Calculations on a shorted capacitor of polar (Pca21) Hf0.5Zr0.5O2 (001) between Ti-ended TiN(111) electrodes (8 cation planes thick, ordered alloy, rock-salt TiN strained to fit the film, abrupt single-domain model, polarization counted from cubic fluorite, with 1/2 O removed for each outermost cation at its top interface, polarized away from the top interface) with HSE06 band edges on the r2SCAN+rVV10 line-up (remark: this method missed its lab check; the film became distorted at an interface) yield an electron barrier (interface that the polarization points toward) of 0.84 eV.